First-principles data

r²SCAN run on LiN₂Re (R3m, No. 160) finished: crystal density = 9.98 g/cc, energy relative to competing phases = -235 meV/atom, cohesive energy per atom = 5.34 eV per atom